Calculated properties

| Formula | Space group | System | Theory | Remark | Ionization energy [eV] |
|---|---|---|---|---|---|
| In3Ga2P5 | C2 | (100) surface, 9.0 Å film | DFT (LDA) | - | 4.71 |
| indium gallium nitride (InGa₅N₆) | #5 | (100) facet, 14.6 Å film | PBEsol+D3(BJ) | - | 5.77 |
| Sb₂STe₂ | #6 | 2D slab, 2 layers | HSE06+D3 | doubtful | 5.47 |
| ordered Mg₀.₅Zn₀.₅O | #33 | (100) facet, 8.5 Å film | BEEF-vdW | - | 5.84 |